Computed values

We ran a mean-field microkinetic model on rev-vdW-DF2 (worse than guessing on published processes) on thermal Ni2Al3 ALD on Al-terminated Ni2Al3(10-11) with the β-diketonate precursor Ni(acac)2 followed in turn by the co-reactants AlI3 and H2 (doses: 10 Pa for 2 s then 100 Pa for 10 s then 100 Pa for 10 s, with 5 s purges, acac: acetylacetonate) (remark: this model missed its lab check; the precursor already loosens a ligand as it lands; the model has no sink for the precursor's carbon, so any that stays limits growth; saturation is unsure, as dense layers rebuild the surface; no growth of Ni2Al3, with solid Al2O3 favoured; that may be false, as this functional puts deposition too far uphill) and found that its net Al growth per cycle (100 °C) is 0.00 atoms/nm² and its net Ni growth per cycle (100 °C) is 0.00 atoms/nm².
We ran r2SCAN ΔSCF on r2SCAN+rVV10 geometries on an O atom (in ClMoO2; bonded to Mo; one of 2 alike) of reacted MoO2Cl2 (split into ClHMoO3 (with OH from the slab, with no bond to the surface) and Cl (on Zn)) on hydroxylated hexagonal (wurtzite) ZnO(10-10) with terminal OH at 3.0, bridging OH at 3.0 and H2O at 3.0 per nm² (θ = 0.75 nm⁻²) (remark: not checked against measurements; other products may be lower) and found that its initial-state part of the O 1s shift (relative to O bonded to Mo in gaseous MoO2Cl2) is -1.23 eV.
We ran PBEsol on a single Co adatom at an A step (with a square microfacet) of Re(0001) (remark: the same calculation in r2SCAN+rVV10 missed its lab check on metal adatoms; functionals disagree on its spin) and found that its adsorption energy at the step's foot, from the free atom (negative if bound) is -6.068 eV.
We ran LAK on r2SCAN geometries on an O atom (bonded to 1 Ga and 3 Zn; 3.16 Å from the defect) at an O vacancy (charge +2; the missing O was bonded to 4 Zn; nearest metals Zn at 1.9 Å, Zn at 2.0 Å, Zn at 2.3 Å, Zn at 2.4 Å and Ga at 2.9 Å) in amorphous gallium-zinc oxide (1:5 Ga:Zn) (remark: such values missed their lab check; a learned potential made the glass) and found that its quadrupole coupling C_Q of ¹⁷O is 4.70 MHz.
When a defect pair of nitrogen at the oxygen position and aluminum at the yttrium position in cubic Y2O3 (Ia-3, cubic) (charge +4, C1 symmetry, local vibrational mode: the 2nd highest of 6, an asymmetric O-N-O stretch) is calculated with PBEsol at r2SCAN's lattice (remark: its lab check passed, but had no case like this), the harmonic wavenumber is 955 cm-1.
We ran r2SCAN+rVV10 on palladium (111) surface, bare before adsorption, with 22.9 × 10¹⁴ O atoms/cm² adsorbed (surface area of 0.79 nm² per cell) (remark: a rebuilt layer, which a real surface needn't reach; its electronic state is in doubt; r2SCAN+rVV10's magnetism here may be an artefact) and found that its mean Bader charge before the modification (surface Pd bonded to 1 O of the added atoms) is 0.03 e, its mean Bader charge after the modification (surface Pd bonded to 1 O of the added atoms) is 0.25 e, its mean length of the intact back bonds to Pd before the modification (surface Pd bonded to 1 O of the added atoms) is 2.749 Å and its mean length of the intact back bonds to Pd after the modification (surface Pd bonded to 1 O of the added atoms) is 2.748 Å.
When interstitial Sn in ZrSi2 (Cmcm) is calculated with optB86b-vdW on r2SCAN geometries (remark: not checked against measurements; it pushes an atom of Si off its site), the solution energy (against bulk Sn) is 3.92 eV.
We ran r2SCAN ΔSCF on an O atom (of a hydroxyl; neighbours In at 2.09 Å (which has 5 O), In at 2.16 Å (6 O); H at 0.986 Å; 0.99 Å from the defect) at interstitial H (charge +1; as a hydroxyl; nearest metals Ga at 2.4 Å, In at 2.5 Å, In at 2.5 Å, Zn at 2.7 Å and Ga at 2.9 Å) in amorphous multicomponent oxide with In, Ga and Zn cations in a mole ratio of 1:3:2 (remark: a learned potential made the glass; without the cell's charged background, about 0.2 eV higher per unit of positive charge) and found that its core-level O 1s binding-energy shift (relative to its element's mean in the defect-free film) is 1.15 eV.